DFT results

Compound	Space group	Method	DOS within ~0.2 eV of E_F [states/eV per atom]	Free-carrier plasma energy averaged over all directions [eV]	(ρλ)_avg over directions [10⁻¹⁶ Ω m²]
NiAl5	C2/m	DFT-LDA	0.385	7.483	8.847